DFT results

Compound, Symmetry, Case, Functional, Remark, Result
gaseous W(CO)5, -, name: pentacarbonyltungsten, ωB97X-D3(BJ), -, shortest center-to-ligand W-C distance 1.943 Å; longest centre–ligand distance r_max(W–C) 2.059 Å; minimum C-W-C angle 89 deg; largest C–W–C bond angle 178 deg
dissociative attachment process e + TaCl(NH2) → Cl⁻ + Ta(NH2) in the gas phase, -, -, B2GP-PLYP-D3(BJ)//ωB97X-D3(BJ), not checked against measurements; a ground state's spin is unsure; spin-contaminated, thermochemical reaction threshold ΔE(0 K) 1.52 eV
ZnInGaO4 (zinc indium gallium oxide), R3m, "substitutional germanium impurity at the zinc site (Ge_{Zn}), orientationally averaged, ordered configuration, +2 charge state, without scattering by free carriers", HSE06 (partly with r2SCAN force constants) + T-matrix and Boltzmann transport, "the same calculation in r2SCAN missed its lab check on dopants that give free carriers; the defect's scattering is probably a little low; the real, disordered material conducts heat much less well", 300 K lattice thermal conductivity at a defect density of 1E17 cm-3 25.4 W/m·K; phononic thermal conductivity at 300 K with 1 × 10¹⁸ defects per cubic centimeter 25.3 W/m·K; phononic thermal conductivity at 300 K with 1 × 10¹⁹ defects per cubic centimetre 24.7 W/m·K; 300 K lattice thermal conductivity at a defect density of 1E20 cm-3 21.0 W/m·K; κ_L at 300 K with 1 × 10²¹ defects/cm³ 12.7 W/m·K
a free-standing (001) film of 6 cation layers cut from tetragonal (P42/nmc) Hf0.5Zr0.5O2, -, "indexed on a 3.6 × 3.6 × 5.2 Å cell, Hf and Zr in alternate planes, 1×2 cell, bare", r2SCAN+rVV10, not checked against measurements; it may have no barrier to the lower form; only metastable, "interlayer spacing between cation layers 1 and 2 (numbered from the surface, averaged over both faces) 2.639 Å; interlayer spacing between cation layers 2 and 3 (numbered from the surface, averaged over both faces) 2.614 Å; interlayer spacing between cation layers 3 and 4 (numbered from the surface, averaged over both faces) 2.605 Å"
bare W(110), -, "reaction C6H9* + H2 → hexyne + H* at a full inhibitor layer of 3-hexyne (bound by hexyne → C6H9* + ½ H2; 3.4 per nm²), 1.48 nm² cell", r2SCAN+rVV10, this method missed its lab check on layers' densities and losses, "reaction energy before product desorption, relative to the separated reactants -1.29 eV; overall energy change of reaction from isolated reactants to isolated products 2.86 eV; ΔE_des (gaseous product) 4.16 eV"
corundum (Al2O3), -, "pair made of a substitutional silicon impurity at the aluminum site and a hydrogen interstitial defect (Si_{Al}–H_{i}), charge 0, C1 symmetry, local vibrational mode: the highest of 3, mainly a stretch of Si-H", r2SCAN, the structure may be metastable in r2SCAN, harmonic frequency shift on replacing the defect's hydrogen with deuterium -778.8 1/cm; harmonic isotopic frequency ratio ω_H/ω_D (D substituted for the H atom of the defect) 1.391; change in harmonic wavenumber when the defect's silicon-28 atom is replaced by silicon-30 -2.7 1/cm
Cu(111): cyclo[CH2CH2CHCHCH2CHCHCH]* → cyclo[CH2CHCHCH2CHCHCHCH]* + H*, -, -, rev-vdW-DF2, this method missed its lab check, "forward barrier E_a,fwd, referenced to the adsorbed reactant 0.87 eV"
non-crystalline Si2N2O, -, "reaction Si-N + H2 → Si-H + H-N of one molecule with one Si-N bond, for the bond with the lowest-energy transition state found", r2SCAN on r2SCAN+rVV10 geometries, "barely checked against measurements; a learned potential made the glass; probably about 0.2 eV too low, to judge by coupled cluster on molecules", activation energy E_a from the lowest-energy pre-reaction state at the bond 0.54 eV
a-Ta2O5 with a surface OH coverage of 4.7 per nm², -, "reaction O-H* + Ru(EtCp)(dmpd) → O-Ru(EtCp)* + Hdmpd (Ru(EtCp)(dmpd) = (2,4-dimethylpentadienyl)(ethylcyclopentadienyl)ruthenium), surface cell area 1.27 nm², p = 10 Pa", transition-state theory on rev-vdW-DF2//r2SCAN+rVV10, not checked against measurements; one patch of a glass that a learned potential made; the slab has a lower form; with estimated vibrations, Arrhenius activation energy for product desorption into the gas phase at 250 °C 1.73 eV; base-10 logarithm of the product desorption rate constant in s⁻¹ at 250 °C 2.9
amorphous indium gallium zinc oxide with an atomic ratio of In:Ga:Zn = 1:1:4, -, "O atom (bonded to 4 Zn at 1.93 to 2.08 Å), melt-quench model no. 1, without defects", LAK on r2SCAN geometries, such values missed their lab check; a learned potential made the glass, ¹⁷O quadrupole coupling C_Q (eQV_zz/h) -0.93 MHz
a-SiO2 with a surface OH coverage of 4.1 per nm², -, "reaction [C2F3O2]* + Hf(NMe2)4 → NMe2* + [C2F3O2]Hf(NMe2)3 (Hf(NMe2)4 = tetrakis(dimethylamido)hafnium) at a full inhibitor layer of CF3COOH (bound by CF3COOH + OH* → C2O2F3* + H2O; 3.4 per nm²), 1.45 nm² supercell", optB88-vdW//r2SCAN+rVV10, not checked against measurements; one patch of a glass that a learned potential made; the by-product is still bonded; the slab has a lower form, energy of reaction for forming the intermediate from isolated reactants (by-product not yet released) -1.30 eV
gaseous SeH(NEtMe), -, -, PBE0-D3(BJ), -, Se-H bond length (central atom to ligand) 1.487 Å; Se-N bond length (central atom to ligand) 1.842 Å; intrinsic atomic orbital charge on the central Se 0.14 e; Bader charge of the central Se atom 0.45 e